Simulation summary

PBEsol gives MgCd3S3Te on GaIn3As4 (ε = −1.15%) with cation-first stacking an absolute strain in the barrier layer of 0.732 %. PBEsol gives MgZnSeTe on Ga3InP3Sb (ε = +2.25%) with cation-first stacking an absolute strain in the barrier layer of 2.92 %. PBEsol predicts that AlIn3As4 on Ga4AsSb3 (ε = −0.5%) with cation-first stacking has an absolute strain in the barrier layer of 0.251 %. PBEsol gives AlIn3PAs3 on AlIn3As4 at +0.25% strain, cation first an absolute strain in the barrier layer of 1.13 %. PBEsol predicts that Si5Ge3 on GaIn3As4 (ε = −1.2%) with cation-first stacking has an absolute strain in the barrier layer of 6.95 %. PBEsol gives Ge7Sn on GaAs (ε = +0.7%) with cation-first stacking an absolute strain in the barrier layer of 1.44 %. PBEsol predicts that In4P3As on InAs (ε = +0.5%) with cation-first stacking has an absolute strain in the barrier layer of 3.16 %. PBEsol predicts that Al3InP3As on Ge at −1.6% strain, cation first has an absolute strain in the barrier layer of 0.699 %. PBEsol gives AlInAs2 on AlGa3As2Sb2 at +0.25% strain, cation first an absolute strain in the barrier layer of 0.465 %. PBEsol predicts that AlGa3As4/Ge with a cation-terminated interface at −1% strain has an absolute strain in the barrier layer of 0.803 %. PBEsol predicts that GaInPSb on InAs (ε = −0.5%) with cation-first stacking has an absolute strain in the barrier layer of 1.17 %. PBEsol predicts that Ga3InAs4 on GaAs (ε = −0.4%) with cation-first stacking has an absolute strain in the barrier layer of 2.24 %. PBEsol predicts that Ge7Sn strained by +0.2% and capped with Al3InAs4, anion layer first has an absolute strain in the barrier layer of 0.289 %. PBEsol gives Al4AsSb3 on InAs (ε = +0%) with cation-first stacking an absolute strain in the barrier layer of 0.824 %. PBEsol gives GaInAs2 on Ga3InAs2Sb2 at +0% strain, anion first an absolute strain in the barrier layer of 1.99 %. PBEsol gives Ga3InAs4 strained by +0% and capped with CdS, anion layer first an absolute strain in the barrier layer of 0.983 %.